With r2SCAN molecular dynamics, we obtain for one impact of a neutral 25 eV Ar atom on pristine Cu(111) (projectile launched perpendicular to the surface, aimed to miss one top-layer copper atom by 0.71 Å and another by 1.90 Å, 0 K target, depths taken from the highest host atom, negative above it) (remark: one trajectory, not a mean) a total kinetic energy of the slab atoms after 541.6 fs of 4.37 eV.
With ωB97M-V/SMD//B3LYP-D4, we obtain for the first intermediate in the aqueous cleavage of the Si-Si bond of Si(OH)2-Si on an edge of a ten-atom cage cut from silicon and capped with H, as on a (100) face (a cluster model of silicon) by HF2⁻ with NH4⁺ (3 further explicit waters, etchant at 1 mol/L, its parts already together, associative path; at this point: adduct) a WBI(Si–Si_leaving) of 0.88, a partial charge on the central Si from IAO population analysis of 1.18 e, a net atomic charge of the leaving Si from IAO population analysis of -0.03 e and a Wiberg bond order of the new Si–F bond of 0.41.
Calculations on the reaction RuCl2(CO)3* → RuCl2(CO)2* + CO* on Ru(0001) precovered with 23.6 B per nm² (1.02 nm² cell) with rev-vdW-DF2 (remark: the layer has a lower arrangement that the search missed; the barrier may be too high, as the path starts above the reactants' lowest state; the saddle has no imaginary mode on a rigid slab; the search may have missed a lower arrangement of the layer; a lower path, on which other bonds change too, may exist) yield a ruthenium-carbon distance in the activated complex (bond being broken) of 2.70 angstrom, a q_Bader(ads) at the TS of -1.38 e and a change in forward activation energy on including zero-point energy of -0.03 eV.
With transition-state theory on rev-vdW-DF2, we obtain for an isolated Si adatom on fully H-terminated diamond(111), one H per top C atom (remark: the same calculation in r2SCAN+rVV10 missed its lab check on barriers; the prefactor is assumed, and may be tenfold off; only a scale, as the barrier is under 3 kT) a hopping rate per path in the easiest direction at 25 °C of 4.6e+11 s⁻¹, a hopping rate per path in the easiest direction at 100 °C of 9.7e+11 s⁻¹, a hopping rate per path in the easiest direction at 250 °C of 2.5e+12 s⁻¹ and a hopping rate per path in the easiest direction at 400 °C of 4.4e+12 s⁻¹.
With GGA-PBEsol, we obtain for the band of the rock of CH3 bonded to C (mixed with the twist of CH2 bonded to C and S; the higher in wavenumber of 2 such; one mode per cell) at the reacting site after the step EtSH → SEt* + H* (EtSH dissociates at a bond to H) on pristine Mo(110) (cell area 1.1 nm²) (remark: not checked against measurements; the product may have lower forms) a surface-normal component of the infrared intensity per cell of 0.1 km/mol.
Calculations on the gas-phase dissociative ionization e⁻ + CrO2(OH)(OiPr) → CrO2(OiPr) + OH⁺ + 2 e⁻ with ωB97M-V//ωB97X-D3(BJ) (remark: not checked against measurements; the double hybrid and the other functionals disagree) yield a minimum energy thermochemically required for the reaction at 0 K of 16.20 eV.
Calculations on substitutional P on the Ga site in ZnInGaO4 (indium gallium zinc oxide) in No. 160 (ordered model, q = +2, n_def = 1×10²⁰ cm⁻³, without phonon-carrier scattering) with HSE06 (partly with r2SCAN force constants) + T-matrix and Boltzmann transport (remark: the same calculation in r2SCAN missed its lab check on dopants that give free carriers; the defect's scattering is probably a little low; the real, disordered material conducts heat much less well) yield an average rate of phonon scattering by defects at 0.5 THz from bond-stiffness changes alone of 0.018 ns⁻¹.
Calculations on the reaction Ca-O + HF → Ca-F + H-O of one molecule with one Ca-O bond in amorphous phase of CaMgSi2O6 (calcium–oxygen bond of 2.36 Å taken as representative, attacked calcium with 6 O neighbours, leaving oxygen bonded to 1 Si, 1 Mg and 1 Ca at 104° and 129° to the bond) with PBE0-D3(BJ) on r2SCAN+rVV10 geometries (remark: not checked against measurements; a learned potential made the glass; other bonds change too; the search is unsure in glasses with a metal) yield a pre-reaction complex (PRC) formation energy from the free gas molecule and the empty glass host of -0.53 eV.
Calculations on gaseous GeH3(NHMe) (name: (methylamino)germane) with G0W0@ωB97X-D3(BJ)//ωB97X-D3(BJ) (remark: not checked against measurements) yield an ionization energy of occupied level 9, counted from the highest, degenerate levels grouped of 21.8 eV and an ionization energy of occupied level 10, counted from the highest, degenerate levels grouped of 27.2 eV.
Calculations on a pair made of substitutional C on the O site and a K interstitial defect in quartz (silica) in No. 154 (charge 0, spin 1/2, about C1 symmetry, nucleus: O with 2 Si at 1.61 to 1.62 Å, 2.79 Å from the atom with the most spin) with PBEsol on HSE06 geometries yield a ¹⁷O hyperfine coupling (Axx + Ayy + Azz)/3 of -8.67 MHz, an anisotropic ¹⁷O hyperfine coupling constant b (A∥ = a + 2b) of -5.05 MHz, an e²qQ/h for ¹⁷O of -4.96 MHz and a N↑ − N↓ in the atom's Voronoi cell of 0.032 electrons.
Calculations on a pair made of substitutional B on the Ga site and substitutional O on the N site in hexagonal gallium nitride (charge +1, Cs symmetry, local vibrational mode: the 5th highest of 10, mostly of atoms other than the defect's B and O, in a phonon gap) with r²SCAN (remark: its lab check passed, but had no case like this) yield a vibrational frequency in the harmonic approximation of 500 1/cm and a harmonic wavenumber after ¹⁶O → ¹⁸O isotopic substitution of the defect's oxygen of 497 1/cm.
With r²SCAN, we obtain for substitutional Na on the In site in zincblende indium phosphide in No. 216 (spin magnetic moments of 1 and 0 μB in charge states -1 and -2, respectively) (remark: this method missed its lab check) a (-2/-1) defect level above the top of the valence band of 0.36 eV and a (-2/-1) defect level below the bottom of the conduction band of 0.68 eV.